ordered GeS<sub>0.4</sub>Te<sub>0.6</sub> (space group Cm) by r²SCAN → direction-averaged hole mass m<sub>h</sub> (harmonic mean) 0.300 m_0
AuKO<sub>2</sub> (space group C2/m) by r²SCAN → direction-averaged hole mass m<sub>h</sub> (harmonic mean) 1.653 m_0
Tl<sub>2</sub>MgCaBr<sub>3</sub>Cl<sub>3</sub> (space group P1) by N12 → direction-averaged hole mass m<sub>h</sub> (harmonic mean) 1.660 m_0
Al<sub>2</sub>Mg<sub>2</sub>Se<sub>3</sub>Te<sub>2</sub> (space group P-3m1) by vdW-DF3-opt2 → direction-averaged hole mass m<sub>h</sub> (harmonic mean) 0.582 m_0
Cu<sub>2</sub>TlRbI<sub>4</sub> (space group I222) by r²SCAN → direction-averaged hole mass m<sub>h</sub> (harmonic mean) 7.519 m_0, maximum phonon frequency at Γ (simulation cell) 258.4 cm-1
Cs2NaLuI6 (space group Fm-3m) by r²SCAN (remark: doubtful) → direction-averaged hole mass m<sub>h</sub> (harmonic mean) 1.021 m_0
Li2ZnCl2Br2 (space group Cmmm) by r²SCAN (remark: doubtful) → direction-averaged hole mass m<sub>h</sub> (harmonic mean) 0.869 m_0
Al<sub>3</sub>CuP<sub>2</sub>Te<sub>2</sub> (space group P-4m2) by r²SCAN (remark: doubtful) → direction-averaged hole mass m<sub>h</sub> (harmonic mean) 0.431 m_0